First-principles data

NiFeMn$_{2}$ in P4mm, tetragonal; r2SCAN meta-GGA; reflectance (450 nm) 53 %; reflectance (550 nm) 58 %; reflectance (633 nm) 66 %; reflectance (650 nm) 66 %
Ni$_{5}$Mn$_{3}$ in Cmmm, orthorhombic; r2SCAN meta-GGA; reflectance (450 nm) 63 %; reflectance (550 nm) 66 %; reflectance (633 nm) 65 %; reflectance (650 nm) 64 %